Al3O3N (amorphous), reaction Al-N + H2O → Al-OH + H-N of one molecule with one Al-N bond, one representative site: d(Al–N) = 1.82 Å, attacked Al neighbors 2 O + 2 N, leaving N neighbors 4 Al, ∠Al–N–Al = 106°, 115°, 127° from this bond by rev-vdW-DF2 on r2SCAN+rVV10 geometries (remark: barely checked against measurements; a learned potential made the glass; other bonds change too; probably about 0.2 eV too low, to judge by coupled cluster on molecules; the search is unsure in glasses with a metal; the attacked bond doesn't fully break) → ΔE‡ (relative to the separated gas molecule and glass) 1.96 eV
amorphous Si2N2O, reaction Si-O + HCl → Si-Cl + H-O of one molecule with one Si-O bond, lowest found in a search over such bonds by r2SCAN+rVV10 (remark: barely checked against measurements; a learned potential made the glass; probably about 0.2 eV too low, to judge by coupled cluster on molecules; the molecule may have easier ways to react; the attacked bond doesn't fully break) → ΔE‡ (relative to the separated gas molecule and glass) 0.33 eV
a-Si3N4 with 4.3 NH2/nm² and 4.3 NH/nm², reaction N-H* + WCl5 → N-WCl4* + HCl at a full inhibitor layer of acetylacetone (enol) (bound by Hacac + NH2* → C5H7O2* + NH3; 3.4 per nm²), less one molecule per cell,, simulation cell cross-section 1.16 nm² by rev-vdW-DF2//r2SCAN+rVV10 (remark: not checked against measurements; from a constrained structure, not a true saddle; its edge-sharing tetrahedra may be unusually reactive; one patch of a glass that a learned potential made; the slab has a lower form; the true top may be higher) → transition-state level, with the zero of energy at the separated reactants 0.44 eV, activation energy E_a referenced to the adsorbed state 2.07 eV, inhibitor-induced shift in transition-state energy (inhibited minus uninhibited surface, each at its best site) 1.75 eV
clean TiN(100) surface, reaction MoO2Cl2 → MoO2Cl* + Cl* at a full inhibitor layer of pyridine (bound by pyridine → C5H4N* + ½ H2; 4.5 per nm²), simulation cell cross-section 1.78 nm² by optB88-vdW//r2SCAN+rVV10 (remark: not checked against measurements; from a constrained structure, not a true saddle; the top may be a constrained point on the way into the layer) → transition-state level, with the zero of energy at the separated reactants -0.39 eV, inhibitor-induced shift in transition-state energy (inhibited minus uninhibited surface, each at its best site) 3.09 eV
amorphous Si28B6P4O75 (BPSG, 3 B : 2 P : 14 Si), reaction Si-O + H2 → Si-H + H-O of one molecule with one Si-O bond, scission of a representative 1.62 Å bond, with 4 O around the attacked silicon and 2 Si subtending 143° at the leaving oxygen by r2SCAN+rVV10 (remark: barely checked against measurements; the glass is a bond-switching model; probably about 0.2 eV too low, to judge by coupled cluster on molecules; a higher saddle may lie on the way) → ΔE‡ (relative to the separated gas molecule and glass) 2.71 eV, ΔE‡ relative to the molecule's lowest minimum beside the bond 2.70 eV
a-SiO2 with a surface OH coverage of 4.1 per nm², reaction O-H* + HfCp2Me2 → O-Hf(C5H5)2Me* + CH4 (HfCp2Me2 = bis(cyclopentadienyl)dimethylhafnium) at a full inhibitor layer of bis(dimethylamino)dimethylsilane (bound by SiMe2(NMe2)2 + H* → SiC4H12N* + C2H7N; 2.1 per nm²), simulation cell cross-section 1.45 nm² by rev-vdW-DF2//r2SCAN+rVV10 (remark: not checked against measurements; one patch of a glass that a learned potential made; the slab has a lower form) → transition-state level, with the zero of energy at the separated reactants 0.83 eV, activation energy E_a referenced to the adsorbed state 1.63 eV, inhibitor-induced shift in transition-state energy (inhibited minus uninhibited surface, each at its best site) 1.56 eV, ΔE, separated reactants → adsorbed products -0.74 eV, ΔE_r for non-interacting reactants going to non-interacting products -1.41 eV
clean ruthenium (0001) surface, reaction MoO2Br2 → MoOBr2* + O*, simulation cell cross-section 1.01 nm² by RPBE//r2SCAN+rVV10 (remark: r2SCAN+rVV10 missed its lab check on barriers; a higher saddle may lie on the way; a lower path may exist; a structure isn't fully relaxed) → transition-state level, with the zero of energy at the separated reactants -0.28 eV
amorphous HfO2 with 6.7 OH per nm², reaction O-H* + HfCp2Cl2 → O-Hf(C5H5)2Cl* + HCl (HfCp2Cl2 = dichlorobis(cyclopentadienyl)hafnium) at a full inhibitor layer of aniline (bound by aniline + OH* → C6H6N* + H2O; 4.2 per nm²), less one molecule per cell,, 1.19 nm² cell by rev-vdW-DF2//r2SCAN+rVV10 (remark: not checked against measurements; from a constrained structure, not a true saddle; one patch of a glass that a learned potential made) → transition-state level, with the zero of energy at the separated reactants 1.00 eV, activation energy E_a referenced to the adsorbed state 1.77 eV, inhibitor-induced shift in transition-state energy (inhibited minus uninhibited surface, each at its best site) 1.34 eV
a-TiO2 with a surface OH coverage of 4.1 per nm², reaction O-H* + Ru(tmm)(CO)3 → O-Ru(CO)3(tmm·H)* (Ru(tmm)(CO)3 = tricarbonyl(trimethylenemethane)ruthenium) at a full inhibitor layer of ethanol (bound by EtOH + OH* → C2H5O* + H2O; 4.1 per nm²), less one molecule per cell,, simulation cell cross-section 1.46 nm² by ωB97M-V//r2SCAN+rVV10 (remark: not checked against measurements; one patch of a glass that a learned potential made) → transition-state level, with the zero of energy at the separated reactants 1.08 eV, activation energy E_a referenced to the adsorbed state 1.78 eV, ΔE, separated reactants → adsorbed products -0.56 eV
amorphous GeS2, reaction S-S + HF → S-F + H-S of one molecule with one S-S bond, at one 2.02 Å bond picked for a low product and as typical, with the attacked S bonded to 1 S and 1 Ge, and the leaving S to 1 S and 1 Ge at an angle of 105° to the bond by r2SCAN+rVV10 (remark: barely checked against measurements; a learned potential made the glass; probably about 0.2 eV too low, to judge by coupled cluster on molecules) → ΔE‡ (relative to the separated gas molecule and glass) 2.33 eV, ΔE‡ relative to the molecule's lowest minimum beside the bond 2.70 eV
amorphous Ta2O5 with 4.7 OH per nm², reaction O-H* + Ru(EtCp)2 → O-Ru(EtCp)* + EtCpH (Ru(EtCp)2 = bis(ethylcyclopentadienyl)ruthenium) at a full inhibitor layer of trimethoxy(propyl)silane (bound by Si(nPr)(OMe)3 + H* → SiC5H13O2* + CH4O; 1.6 per nm²), 1.27 nm² cell by HSE06-D3(BJ)//r2SCAN+rVV10 (remark: not checked against measurements; an unconfirmed saddle; one patch of a glass that a learned potential made; the slab has a lower form) → transition-state level, with the zero of energy at the separated reactants 0.92 eV, activation energy E_a referenced to the adsorbed state 1.96 eV, inhibitor-induced shift in transition-state energy (inhibited minus uninhibited surface, each at its best site) 0.83 eV
clean tungsten (110) surface, reaction [C4H12NSi]* + Mo(NtBu)2(NMe2)2 → NMe2* + [C4H12NSi]Mo(NtBu)2(NMe2)* (Mo(NtBu)2(NMe2)2 = bis(tert-butylimido)bis(dimethylamido)molybdenum) at a full inhibitor layer of bis(dimethylamino)dimethylsilane (bound by SiMe2(NMe2)2 → SiC4H12N* + C2H6N*; 1.3 per nm²), simulation cell cross-section 1.48 nm² by r2SCAN+rVV10 (remark: not checked against measurements; a higher saddle may lie on the way) → transition-state level, with the zero of energy at the separated reactants 2.70 eV, activation energy E_a referenced to the adsorbed state 3.48 eV
amorphous SiC:H with a hydrogen content of 42 at.% (simulation cell Si40C44H60), reaction Si-H + H2 → Si-H + H2 of one molecule with one Si-H bond, minimum encountered when sampling such bonds by rev-vdW-DF2 on r2SCAN+rVV10 geometries (remark: barely checked against measurements; the glass is a bond-switching model; probably about 0.2 eV too low, to judge by coupled cluster on molecules) → ΔE‡ (relative to the separated gas molecule and glass) 2.26 eV
amorphous SiCN:H dielectric whose H atomic fraction is 39% (represented by Si36N22C28H54), reaction Si-N + H2S → Si-SH + H-N of one molecule with one Si-N bond, at a representative 1.81 Å Si–N bond, attacked Si coordinated by 1 H, 1 N and 2 C, leaving N by 3 Si at 109° and 123° to the bond by PBE0-D3(BJ) on r2SCAN+rVV10 geometries (remark: barely checked against measurements; the glass is a bond-switching model; probably about 0.2 eV too low, to judge by coupled cluster on molecules; includes a lasting rearrangement of the glass) → ΔE‡ (relative to the separated gas molecule and glass) 1.09 eV
H-containing amorphous SiOCN (11 at.% H, simulated as Si40O40N18C10H14), reaction Si-N + H2 → Si-H + H-N of one molecule with one Si-N bond, one scissile bond (1.73 Å, chosen for a low TS), attacked Si center bonded to 2 O, 1 N and 1 C, leaving-group N to 3 Si at 107° and 135° to the scissile bond by r2SCAN+rVV10 (remark: barely checked against measurements; the glass is a bond-switching model; probably about 0.2 eV too low, to judge by coupled cluster on molecules; the highest of 2 saddles; the attacked bond doesn't fully break) → ΔE‡ (relative to the separated gas molecule and glass) 2.02 eV, ΔE‡ relative to the molecule's lowest minimum beside the bond 2.14 eV
bare Mo(110), reaction Mo(CO)6 → Mo(CO)5* + CO* at a full inhibitor layer of 1,3-dimethylimidazol-2-ylidene (bound by IMe → C5H7N2* + ½ H2; 2.6 per nm²), less one molecule per cell,, 1.54 nm² cell by r2SCAN+rVV10 (remark: not checked against measurements; from a constrained structure, not a true saddle) → transition-state level, with the zero of energy at the separated reactants -4.97 eV, inhibitor-induced shift in transition-state energy (inhibited minus uninhibited surface, each at its best site) 0.35 eV
a-Al2O3 with a surface OH coverage of 7.2 per nm², reaction GaMe3 → GaMe2* + Me* (GaMe3 = trimethylgallium), simulation cell cross-section 1.11 nm² by ωB97M-V//r2SCAN+rVV10 (remark: r2SCAN+rVV10 missed its lab check on barriers; one patch of a glass that a learned potential made; other bonds change too; the slab has a lower form) → transition-state level, with the zero of energy at the separated reactants 0.36 eV
amorphous MoO3 with 4.1 OH per nm² (a model of molybdenum's native oxide), reaction Ru(EtCp)2 → C14H17Ru* + H* (by C-H scission; Ru(EtCp)2 = bis(ethylcyclopentadienyl)ruthenium), 1.46 nm² cell by r2SCAN+rVV10 (remark: this method missed its lab check on barriers; a lower path may exist; one patch of a glass that a learned potential made) → transition-state level, with the zero of energy at the separated reactants 0.06 eV
amorphous hydrogenated carbon (a-C:H) containing 36 at.% hydrogen (C96H54 model), reaction C=C + H2O → C(OH)-CH of one molecule with one C=C bond, at one 1.33 Å bond picked as typical, with the attacked C bonded to 3 C, and the double bond's other C to 3 C at angles of 108° and 125° to the bond by r2SCAN+rVV10 (remark: barely checked against measurements; the glass is a bond-switching model; probably about 0.2 eV too low, to judge by coupled cluster on molecules; the highest of 2 saddles) → ΔE‡ (relative to the separated gas molecule and glass) 2.54 eV, ΔE‡ relative to the molecule's lowest minimum beside the bond 2.73 eV
clean C54-TiSi2(001) surface, reaction Ru(tmm)(CO)3 → Ru(tmm)(CO)2* + CO* (Ru(tmm)(CO)3 = tricarbonyl(trimethylenemethane)ruthenium) at a full inhibitor layer of 3-hexyne (bound by hexyne → C6H9* + H*; 2.6 per nm²), less one molecule per cell,, simulation cell cross-section 1.57 nm² by optB88-vdW//r2SCAN+rVV10 (remark: not checked against measurements; the slab has a lower form) → transition-state level, with the zero of energy at the separated reactants -1.23 eV, inhibitor-induced shift in transition-state energy (inhibited minus uninhibited surface, each at its best site) 0.96 eV
clean copper (111) surface, reaction [C12H28NSi]* + HfCl4 → Cl* + [C12H28NSi]HfCl3* at a full inhibitor layer of (dimethylamino)dimethyl(octyl)silane (bound by SiMe2(nOct)(NMe2) → SiC12H28N* + ½ H2; 1.3 per nm²), simulation cell cross-section 1.48 nm² by r2SCAN+rVV10 (remark: not checked against measurements) → transition-state level, with the zero of energy at the separated reactants 0.69 eV, activation energy E_a referenced to the adsorbed state 1.13 eV, ΔE, separated reactants → adsorbed products 0.36 eV
MgSiO3 (amorphous), reaction Mg-O + H2O → Mg-OH + H-O of one molecule with one Mg-O bond, at one 1.97 Å bond picked for a low transition state and for a low product, with the attacked Mg bonded to 4 O, and the leaving O to 1 Si and 2 Mg at angles of 91° and 141° to the bond by r2SCAN+rVV10 (remark: barely checked against measurements; a learned potential made the glass; other bonds change too; probably about 0.2 eV too low, to judge by coupled cluster on molecules; the search is unsure in glasses with a metal; the attacked bond doesn't fully break; a higher saddle may lie on the way) → ΔE‡ (relative to the separated gas molecule and glass) -0.76 eV, ΔE‡ relative to the molecule's lowest minimum beside the bond 0.83 eV
hydrogenated amorphous silicon, with 10% H (modelled as H12Si108), reaction Si-H + H2 → Si-H + H2 of one molecule with one Si-H bond, at one 1.5 Å bond picked as typical, with the attacked Si bonded to H at 1.50, Si at 2.38, Si at 2.39 and Si at 2.41 Å, and the leaving H to 1 Si by rev-vdW-DF2 on r2SCAN+rVV10 geometries (remark: barely checked against measurements; a learned potential made the glass; other bonds change too; some cells of the glass have a lower form; probably about 0.2 eV too low, to judge by coupled cluster on molecules) → ΔE‡ (relative to the separated gas molecule and glass) 2.39 eV
H-containing amorphous SiBCN (8 at.% H, simulated as Si28B24N54C8H10), reaction B-C + H2 → B-H + H-C of one molecule with one B-C bond, local environment of one bond selected as typical: 1.57 Å long, 2 N and 1 C on the attacked B, 2 B and 2 Si on the outgoing C, whose other bonds lie at 108°, 113° and 114° to it by r2SCAN+rVV10 (remark: barely checked against measurements; the glass is a bond-switching model; other bonds change too; this glass's gap and easiest reactions may be those of defects; probably about 0.2 eV too low, to judge by coupled cluster on molecules) → ΔE‡ (relative to the separated gas molecule and glass) 1.95 eV, ΔE‡ relative to the molecule's lowest minimum beside the bond 1.58 eV
Si36O75H6 model of amorphous SiO2 with a 1:6 OH-to-Si ratio, reaction Si-O + HCl → Si-Cl + H-O of one molecule with one Si-O bond, scission of a representative 1.59 Å bond, with 4 O around the attacked silicon and 2 Si subtending 172° at the leaving oxygen by PBE0-D3(BJ) on r2SCAN+rVV10 geometries (remark: barely checked against measurements; the glass is a bond-switching model; probably about 0.2 eV too low, to judge by coupled cluster on molecules; the attacked bond doesn't fully break) → ΔE‡ (relative to the separated gas molecule and glass) 1.63 eV, ΔE‡ relative to the molecule's lowest minimum beside the bond 1.44 eV
amorphous organosilica (SiCOH) with a quarter of its siloxane linkages replaced by Si-CH2-Si (represented by Si32C16O48H32), reaction Si-O + NH3 → Si-NH2 + H-O of one molecule with one Si-O bond, scission of a representative 1.62 Å bond, with 4 O around the attacked silicon and 2 Si subtending 136° at the leaving oxygen by r2SCAN+rVV10 (remark: barely checked against measurements; the glass is a bond-switching model; probably about 0.2 eV too low, to judge by coupled cluster on molecules) → ΔE‡ (relative to the separated gas molecule and glass) 2.05 eV, ΔE‡ relative to the molecule's lowest minimum beside the bond 2.22 eV
Si4O5N2 (amorphous), reaction Si-O + HF → Si-F + H-O of one molecule with one Si-O bond, at one 1.65 Å bond selected for a low product energy, attacked Si coordinated by 2 O and 2 N, leaving O by 2 Si, Si–O–Si angle 91° by r2SCAN+rVV10 (remark: barely checked against measurements; a learned potential made the glass; probably about 0.2 eV too low, to judge by coupled cluster on molecules; the attacked bond doesn't fully break) → ΔE‡ (relative to the separated gas molecule and glass) 0.30 eV, ΔE‡ relative to the molecule's lowest minimum beside the bond 0.46 eV